First-principles data

MEAM (force field) gives TiNiAl4 (P-1) a vt (polycrystal) of 3.347 km s⁻¹ and a θD^el of 450.5 K.
DFT-PBEsol gives BaFeO2H (P4/mmm) a vt (polycrystal) of 3.582 km s⁻¹ and a θD^el of 522.7 K.
DFT (r2SCAN) gives Mn3Ag2 (I4/mmm) a vt (polycrystal) of 2.153 km s⁻¹ and a θD^el of 283.0 K.
DFT-PBEsol predicts that Cd6SSe2Te3 (Pmm2) has a vt (polycrystal) of 1.610 km s⁻¹ and a θD^el of 172.9 K.
PET-OMAD-S (machine-learned potential) gives KAlSeS (P1) a vt (polycrystal) of 1.712 km s⁻¹ and a θD^el of 188.2 K.
DFT (r2SCAN) gives Ag2Se (Cmcm) a vt (polycrystal) of 1.102 km s⁻¹ and a θD^el of 130.0 K. In the lab, Ag2Se (P212121) shows a Debye temperature of 141 K (298 K).
SevenNet-l3i5 (machine-learned potential) predicts that Co6BSnPb (P42/mmc) has a vt (polycrystal) of 2.124 km s⁻¹ and a θD^el of 308.0 K.
DFT-PBEsol gives Mo2IrO6 (P-3m1) (remark: not the ground state) a vt (polycrystal) of 3.291 km s⁻¹ and a θD^el of 515.3 K.
DFT-PBEsol gives WFeCo6 (P4/mmm) (remark: not the ground state) a vt (polycrystal) of 3.695 km s⁻¹ and a θD^el of 554.7 K.
MACE-MPA-0 (machine-learned potential) gives SrTiNiAs2 (F222) a vt (polycrystal) of 2.059 km s⁻¹ and a θD^el of 250.6 K.
DFT (r2SCAN) predicts that hexagonal Mn3Sn (at 2 GPa) has a vt (polycrystal) of 2.844 km s⁻¹ and a θD^el of 369.4 K.
DFT-PBEsol predicts that Mo2Ag2NiAl3 (P4mm) has a vt (polycrystal) of 2.851 km s⁻¹ and a θD^el of 387.8 K.
DFT (r2SCAN) predicts that Mn4FeIr3 (I4/mmm) has a vt (polycrystal) of 2.732 km s⁻¹ and a θD^el of 379.9 K.
PET-OMAD-S+D3(BJ) (machine-learned potential) gives BaCaSeTe (Cm) a vt (polycrystal) of 2.212 km s⁻¹ and a θD^el of 231.4 K.
DFT-PBEsol gives CrVMoN3 (P3m1) (remark: doubtful) a vt (polycrystal) of 4.368 km s⁻¹ and a θD^el of 700.7 K.
hybrid DFT (HSE06) predicts that PdAg (Pmmn) has a vt (polycrystal) of 2.017 km s⁻¹ and a θD^el of 266.4 K.
hybrid DFT (HSE06) predicts that LiGe2P3 (Imm2) has a vt (polycrystal) of 3.271 km s⁻¹ and a θD^el of 396.6 K.
PET-MAD-S 1.6 (machine-learned potential) gives ScHf3C2Te2 (P-3m1) (P-3m1 order with 17% unlike pairs) a vt (polycrystal) of 3.125 km s⁻¹ and a θD^el of 394.8 K.
DFT (r2SCAN) gives InAlAsSb (Pmc21) a vt (polycrystal) of 2.493 km s⁻¹ and a θD^el of 270.0 K.
PET-MAD-S 1.6 (machine-learned potential) predicts that PdHgIn4 (Imma) has a vt (polycrystal) of 1.434 km s⁻¹ and a θD^el of 166.7 K.
DFT-PBEsol predicts that Sc2BiSbO8 (Cmmm) has a vt (polycrystal) of 3.657 km s⁻¹ and a θD^el of 525.1 K.
DFT-PBEsol predicts that AuSn (Pm-3m) has a vt (polycrystal) of 0.679 km s⁻¹ and a θD^el of 83.43 K.
PET-OMAD-S (machine-learned potential) predicts that Sr2Mg2SiGe (Ima2) has a vt (polycrystal) of 2.999 km s⁻¹ and a θD^el of 335.6 K.
DFT (r2SCAN) predicts that Fe9Al2Zn (P-3m1) has a vt (polycrystal) of 2.647 km s⁻¹ and a θD^el of 387.0 K.